{"compound": "TiSi2C2Sn", "space_group": "Imm2, orthorhombic", "method": "DFT (PBEsol)", "theoretical density [g/cm³]": 4.638, "average distance from each atom to its closest neighbor [Å]": 2.048, "a-axis lattice constant [Å]": 3.045, "unit-cell parameter b [Å]": 3.105, "c [Å]": 18.69, "mean distance d_avg of the 2 nearest atoms from the Ti site [Å]": 2.666}
{"compound": "YAg3B", "space_group": "Pm-3m, cubic", "method": "DFT (PBEsol)", "theoretical density [g/cm³]": 8.140, "average distance from each atom to its closest neighbor [Å]": 2.393, "a-axis lattice constant [Å]": 4.420, "mean distance d_avg of the 2 nearest atoms from the Ag site [Å]": 2.210}